Cs<sub>2</sub>TcF<sub>6</sub> in No. 164 was studied in TM, where its density of states N(E) averaged over approximately E<sub>F</sub> ± 0.4 eV equals 0.932 states/eV per atom.

TiNb<sub>3</sub>Al<sub>6</sub>Pt<sub>6</sub> in No. 25 was studied in PET-OMAD-S (machine-learned potential), where its polycrystalline transverse sound velocity equals 2.667 km s⁻¹ and its θ<sub>D</sub>^el equals 356.7 K.

Within r²SCAN+rVV10, Ag<sub>2</sub>PbSnCl<sub>6</sub> in No. 146 is found to have a calculated widest band gap in the vicinity of the Fermi level of 3.346 eV and a calculated E<sub>LUMO</sub> − E<sub>HOMO</sub> of 3.346 eV.

Within PET-OMAD-S (machine-learned potential), RhPtAg in No. 129 is found to have a C44 of 79.51 GPa and a Poisson's ratio (Hill) of 0.318.

A substitutional Ge impurity at the Mg site in Mg<sub>2</sub>VO<sub>4</sub> in No. 227 (sublattice concentration 1/8) was studied in DFT (PBEsol), where its density of states N(E) averaged over approximately E<sub>F</sub> ± 0.4 eV equals 0.341 states/eV per atom, its spin polarisation near the Fermi level equals 98.86 %, its net spin magnetic moment per cell equals 6 μB and its maximum spin magnetic moment on a single atom equals 1.265 μB.

Within DFT (PBEsol), TiGeO<sub>4</sub>(110) in No. 12 (slab thickness = 3.5 Å) is found to have a calculated band gap of 2.95 eV.

Sc<sub>4</sub>Ga<sub>2</sub>O(100) in No. 139 (slab thickness = 4.2 Å) was studied in r2SCAN meta-GGA (remark: doubtful: the gap is so narrow that the bands may be crossed or inverted), where its calculated band gap equals 0.08 eV.

A substitutional Br impurity at the Se site (site 3 of 3) in Sc<sub>5</sub>TeSe<sub>5</sub> in No. 2 (sublattice concentration 1/15) was studied in r²SCAN-L, where its density of states N(E) averaged over approximately E<sub>F</sub> ± 0.4 eV equals 0.539 states/eV per atom.

Within rVV10+SOC, a free-standing 2D crystal of MnSnS<sub>4</sub> in No. 10 (1 monolayer) is found to have an ionization potential (IP) of 6.40 eV.

Pt<sub>2</sub>NiCuAl<sub>6</sub>(010) in No. 8 (slab thickness = 6.2 Å) was studied in r²SCAN+rVV10, where its surface energy σ equals 1.75 J/m^2.

Y<sub>3</sub>Cu<sub>2</sub>In<sub>3</sub>(10-10) in No. 189 (slab thickness = 19.4 Å) was studied in DFT (PBEsol), where its E<sub>vac</sub> − E<sub>F</sub> equals 3.45 eV.

The neutral Cu vacancy (14-fold site) in MgTiCu<sub>4</sub> in No. 123 (24-atom supercell) was studied in BLYP, where its density of states N(E) averaged over approximately E<sub>F</sub> ± 0.4 eV equals 0.593 states/eV per atom, its spin polarisation near the Fermi level equals 8.46 % and its maximum spin magnetic moment on a single atom equals 0.468 μB.